[rev-vdW-DF2] clean Si0.75Ge0.25(001)-2×1, band of the bend of SiH bonded to two Cl and Si (the lower in wavenumber of 2 such; one mode per cell) at the reacting site after the step SiH2Cl2(g) → SiHCl2* + H* (at the two atoms of one dimer (bare Si and bare Si)), lateral cell size 2.4 nm² (remark: the product may have lower forms): vibrational frequency in the harmonic approximation = 710 cm^-1